First-principles data

Crystal	Case	Method	Remark	Result
Ta at the Ru(0001)/N-terminated WC-type TaN(0001) coincidence interface	solute occupying the most open Ru site, one per 1.01 nm², surface cells matched 16:13, rotated by 13.9°, TaN strained 2.2% and 2.2%	r²SCAN	not checked against measurements; an idealized interface, with no sites tried inside the TaN	segregation energy from a substitutional site in bulk Ru (negative if bound) -0.36 eV
Ar impurity at the (10-11) symmetric tilt boundary with [1-210] tilt axis in hexagonal close-packed Ru	1 solute atom per 0.66 nm²	RPBE	the same calculation in r2SCAN missed its lab check	segregation energy from a substitutional site in bulk Ru (negative if bound) (most stable site) -0.86 eV